Simulation summary

Formula & Space group & Case & Theory & Result \\
\hline
TiPtCu & I4mm, no. 107 & - & r²SCAN & mean atomic volume 14 Å^3/atom \\
B$_3$AsSe$_6$ & Pa$\bar{3}$, no. 205 & gap: HSE06, wavelength: 589, thickness: 500 & r²SCAN with independent particles and HSE06's gap, at long wavelengths & index of refraction n(λ → ∞) at the independent-particle level 2.20; independent-particle birefringence Δn in the long-wavelength limit 0.000 \\
Sb2O3 & Pnma & - & r²SCAN+rVV10 & magnetic moment 0.0 μB/atom \\
strontium nitrate & Pa$\bar{3}$, no. 205 & - & HSE & computed energy band gap 5.9 eV \\